Formula	System	Theory	Remark	Log10 of the uptake rate on Ta(110) over that on SiO2 (250 °C)	Log10 of the uptake rate on Ta(110) over that on SiO2 (400 °C)	Log10 of the uptake rate on Ta(110) over that on SiO2 (550 °C)
bare Ta(110) vs. a-SiO₂ (4.1 OH/nm²)	initial uptake of MoOCl4 with no inhibitor, precursor gas at 10 Pa	transition-state theory on r2SCAN+rVV10 (no better than guessing on published processes)	this method missed its lab check on sticking probabilities; first steps on ideal surfaces, not a film's selectivity; one patch of a glass that a learned potential made; the slab has a lower form; this approach missed its lab check on selectivity; uptake on Ta(110) may be too high	1.2	1.8	2.3